r2SCAN+rVV10 predicts that wurtzite Al0.67Sc0.33N:Mg (18.8% of cation sites) with compensating N vacancies (6.25% of N sites) (unstressed, disorder represented by a single Al23Sc16Mg9N45 quasirandom cell) has a mean Bader charge of Al of 2.47 e, a mean Bader charge of Sc of 1.88 e, a mean Bader charge of Mg of 1.68 e and a mean Bader charge of N of -2.27 e.

r2SCAN+rVV10//rev-vdW-DF2 gives tmm adsorbed on Mo(111) (tmm: trimethylenemethane) (remark: the same calculation in rev-vdW-DF2 missed its lab check) a formation energy (against CH4(g) and H2(g)) of 2.46 eV.

r2SCAN+rVV10 gives ZrO2:(Nb,N) in the polar Pca2₁ phase, 6.25% cation-site Nb and 3.12% anion-site N (no applied stress, random alloy modelled by one Zr30Nb2O62N2 SQS, single-domain, axis convention: 1 the longest axis, 3 parallel to P on the fluorite-referenced branch) a clamped-ion piezoelectric constant e33 of 0.66 C/m², an internal-strain part of the piezoelectric constant e33 of -2.35 C/m² and a clamped-ion elastic constant C33 of 429 GPa.

r2SCAN+rVV10 gives the reaction Si-O + NH3 → Si-NH2 + H-O of one molecule with one Si-O bond in non-crystalline SiOCN with 11 atom % H (represented by Si40O40N18C10H14) (molecule in place ahead of cleavage of one typical 1.62 Å bond, between the attacked Si center with 3 O and 1 N ligands and a leaving O shared by 2 Si at an angle of 120 degrees) (remark: the glass is a bond-switching model) a distance from the attacked Si to the leaving O of 1.62 Å, a distance from the attacked Si to the molecule's N of 4.18 Å, a distance from the molecule's N to the transferred H of 1.02 Å and a distance from the leaving O to the transferred H of 4.21 Å.

ωB97M-V//r2SCAN+rVV10 predicts that ZnEt2 adsorbed on β-Si3N4(0001) with 6.0 OH and 6.0 NH per nm² (associative (non-dissociative) adsorption at 0.67 nm⁻²) (remark: not checked against measurements; the surface is metastable, as it has a lower form) has an adsorption energy (negative if bound) of -0.68 eV.

r2SCAN with spin–orbit coupling + Boltzmann transport with a constant relaxation time predicts that Ta4AlC3 MAX phase (r2SCAN-relaxed structure) (remark: the same calculation in r2SCAN missed its lab check on Hall coefficients for a constant mean free path) has an ordinary weak-field Hall coefficient at 295 K (negative if electron-like) (field along a) of -8.33 ×10⁻¹⁰ m³/C, an ordinary weak-field Hall coefficient at 295 K (negative if electron-like) (field along c) of -1.11 ×10⁻¹⁰ m³/C and an ordinary weak-field Hall coefficient at 295 K (negative if electron-like) (averaged over directions) of -5.92 ×10⁻¹⁰ m³/C.

r2SCAN+rVV10 gives the reaction In (second layer) + Ge (top layer) → In (top layer) + Ge (second layer) (direct exchange between the top two layers; the two bonded atoms swap places directly, with no adatom or vacancy to help) on clean Ge(001)-(2×1) (surface supercell of 2.56 nm²) (remark: not checked against measurements) a reaction energy of -0.56 eV and a reaction energy (to the product, at the best site found) of -0.67 eV.

r2SCAN+rVV10 gives a single Ti adatom on a WS2 monolayer (before reaction with the surface) (remark: this method missed its lab check) a binding energy against the free atom (positive if bound) of 1.86 eV.

DFT (PBEsol) gives the B step edge (close-packed, triangular microfacet) on the (111) face of Ag (Fm-3m) (unreconstructed, monatomic step, from vicinal (775), terrace width 15.7 Å) (remark: the same calculation in r2SCAN+rVV10 missed its lab check) a step formation energy per period of 237 meV and a step formation energy per length of 82.5 meV/Å.

r2SCAN ΔSCF on r2SCAN+rVV10 geometries predicts that a surface Ti atom (bonded to 5 N, and to N of the adsorbate; level with the adsorbate-free surface's top heavy atom; one of 3 alike) beside intact adsorbed Ta(NMe2)5 on clean TiN(100) slab (adsorbed at an areal density of 0.86/nm²) (remark: its lab check passed, but had no case like this) has a core-level Ti 2p3/2 binding-energy shift (relative to the substrate's own line) of 0.19 eV, an initial-state part of the Ti 2p3/2 shift (relative to the substrate's own line) of 0.24 eV and a final-state (screening) part of the Ti 2p3/2 shift (relative to the substrate's own line) of -0.05 eV.

optB88-vdW//rev-vdW-DF2 gives CH3CHCH* → CH3CCH* + H* on the Si-terminated tetragonal MoSi2(112) surface (remark: the same calculation in rev-vdW-DF2 missed its lab check; the surface itself rearranges; the saddle is mainly another motion than the bond's breaking) an activation barrier from the adsorbed reactant of 1.47 eV.

r2SCAN + transition-state theory with r2SCAN vibrations gives the Ru vacancy on Ru/Si-terminated Pnma Ru2Si(010) (ideal cut) (remark: this method missed its lab check on pure metals' adatoms; a lower path may exist; may include the magnetism of the slab's underside; uses lower magnetic states in which it wasn't relaxed; this ideal face wouldn't be stable in equilibrium) a log10 of the defect's own diffusion coefficient in cm²/s at 300 °C (along [100]) of -15.3, a log10 of the surface mass-transport diffusivity δD in cm³/s at 100 °C (along [100], stoichiometric crystal) of -40.8, a log10 of the surface mass-transport diffusivity δD in cm³/s at 300 °C (along [100], stoichiometric crystal) of -30.0 and a log10 of the surface mass-transport diffusivity δD in cm³/s at 400 °C (along [100], stoichiometric crystal) of -27.0.

RPBE on rescaled r2SCAN geometries predicts that the O_i–O_i defect pair in Ru (P63/mmc) (supercell, N_sites = 96) (remark: not checked against measurements; the interaction reaches far, so further shells and periodic images may matter) has a binding energy (of the most stable configuration found, positive if they attract) of 0.424 eV.

CCSD(T)//ωB97X-D3(BJ) gives the homogeneous gas reaction in which IrF6 and BCl3 swap ligands to yield IrClF5 and BCl2F (remark: not checked against measurements; strong spin-orbit coupling is left out) a reaction enthalpy at 298 K of -100.0 kJ/mol.

DFT (r2SCAN) gives an In atom (bonded to 5 O; 2.61 Å from the defect) at an O vacancy (charge +2; the missing O was bonded to 4 In; nearest metals In at 2.1 Å, In at 2.3 Å, In at 2.6 Å, In at 2.7 Å and Zn at 3.0 Å) in amorphous oxide of In and Zn in the atomic ratio 1:1 (remark: such values missed their lab check, which had only other elements; a learned potential made the glass; includes a lasting rearrangement of the glass) a quadrupole coupling C_Q of ¹¹⁵In of 209 MHz and a field-gradient asymmetry η of 0.05.

HSE06 on r2SCAN+rVV10 geometries predicts that Pb-doped rutile TiO2 with 1 Pb replacing Ti and 2 interstitial H per 8 formula units (stress-free Cm structure, most stable atomic arrangement found) (remark: not checked against measurements) has a calculated band gap of 2.91 eV.

ωB97M-V/C-PCM//B3LYP-D4 predicts that the Ge(OH)3-NHGe(OH)3 + OH⁻ reaction in water (Ge–N cleavage, cluster model of an oxidized Ge nitride surface) (3 extra explicit H2O, [etchant] = 1 M, associative pathway) (remark: this method missed its lab check) has a Gibbs energy barrier at 25 °C (largest rise from the reactants or any minimum reached first) of 29.2 kJ/mol and a log10 of the Eyring rate per bond in s⁻¹ (25 °C, 1 mol/L of etchant) of 7.7.

ωB97M-V//ωB97X-D3(BJ) predicts that gaseous B(SH) (name: (sulfanyl)boron) has a ground-state spin multiplicity of 1.

DFT (r2SCAN) gives the point defect Cu_i in cubic In2O3 (ground-state configuration along the migration path) (remark: a rival form or path lies close; the supercell may bias an open shell's anisotropy; not checked against measurements) a lowest principal value of the elastic dipole (positive if it expands the crystal) (charge +2, Fermi level at the valence band top) of 3.8 eV, a middle principal value of the elastic dipole (positive if it expands the crystal) (charge +2, Fermi level at the valence band top) of 9.7 eV and a highest principal value of the elastic dipole (positive if it expands the crystal) (charge +2, Fermi level at the valence band top) of 13.3 eV.

DFT (r2SCAN) gives palladinite (PdO) (r2SCAN-relaxed structure) (remark: it has a gap, or nearly one, in some functional, so may be no metal) a mean Fermi velocity of 2.59 ×10⁵ m/s.

HSE06 on r2SCAN geometries gives an O atom (bonded to 1 In, 1 Ga and 1 Zn; 3.87 Å from the defect) at interstitial H (charge -1; as a hydroxyl; nearest metals Ga at 2.3 Å, Zn at 2.6 Å, Ga at 2.7 Å, Zn at 2.9 Å and Zn at 3.3 Å) in amorphous phase of In-Ga-Zn-O with 1:3:2 cation stoichiometry (remark: such values missed their lab check; a learned potential made the glass; metals trap two of the electrons, and in HSE06 such forms are almost never as stable as charge +1) a quadrupole coupling C_Q of ¹⁷O of 5.62 MHz.

PBEsol (partly with r2SCAN force constants) + T-matrix and Boltzmann transport gives H on O's site in ZnInGaO4 (R3m) (ordered model, (1 Ga + 3 Zn)-coordinated O site, charge +1, no free-carrier scattering, 1e20 defects/cm³, averaged over directions) (remark: the same calculation in r2SCAN missed its lab check on dopants that give free carriers; the real, disordered material conducts heat much less well) a lattice thermal conductivity at 300 K (with only the defect's mass change) of 23.1 W/(m K).

B3LYP-D4/C-PCM with 12 explicit outer waters predicts that [PtCl3(H2O)]- (solvent: water) (singlet, square-planar structure) has a mean bond length from Pt to Cl of 2.341 Å, a mean bond length from Pt to water of 2.085 Å, a number of hydrogen bonds donated to the outer waters of 2 and a number of hydrogen bonds accepted from the outer waters of 7.

DFT (r2SCAN) gives an O atom (bonded to 2 In and 1 Ga; 3.84 Å from the defect) at interstitial H (charge -1; as a hydroxyl; nearest metals Ga at 2.4 Å, Ga at 2.4 Å, Ga at 2.5 Å, In at 2.7 Å and In at 2.9 Å) in amorphous phase of In-Ga-Zn-O with 1:4:1 cation stoichiometry (remark: such values missed their lab check; a learned potential made the glass; metals trap two of the electrons, and in HSE06 such forms are almost never as stable as charge +1; includes a lasting rearrangement of the glass) a quadrupole coupling C_Q of ¹⁷O of 4.37 MHz and a field-gradient asymmetry η of 0.65.